Q: What does r2SCAN ΔSCF on r2SCAN+rVV10 geometries give for a surface W atom (bonded to 10 W, and to Cl and Al of the adsorbate; 0.1 Å above the adsorbate-free surface's top heavy atom; one of 2 alike) beside intact adsorbed AlCl3 on bare W(110) (coverage 0.88 per nm²) (remark: its lab check passed, but had no case like this; at best metastable, as a reacted form is lower)?
A: The EB(W 4f7/2) (EF = 0, calibrated to one experimental line) is 31.33 eV, the W 4f7/2 BE shift from the substrate signal is -0.06 eV, the W 4f7/2 CLS in the initial-state approximation, relative to the substrate peak is 0.10 eV and the W 4f7/2 core-level shift from the substrate line (final-state part only) is -0.16 eV.